SnClI in Pnma, -1% uniaxial strain along [010]
functional: r2SCAN+rVV10
V/N: 32 Å³/atom

Cl3CsGa in Pm-3m, no. 221, started as P1
functional: PBEsol
V/N: 26 Å³/atom